First-principles data

The band of the O-H stretch of hydrogen-bonded OH bonded to Si (the lower in wavenumber of 2 such; one mode per cell) at the reacting site before the step Zr-O-H* + HfCl4 → Zr-O-HfCl3* + HCl (earlier: ZrCl4 binds at O-H and loses Cl as HCl, then H2O replaces the grafted group's Cl with OH, releasing HCl (three times)) on α-cristobalite SiO2(101) with a single-silanol density of 4.9 nm⁻² (cell area 1.6 nm²) was studied in rev-vdW-DF2, where its mean internuclear distance r of the bonds taking part in the stretch equals 0.997 Å.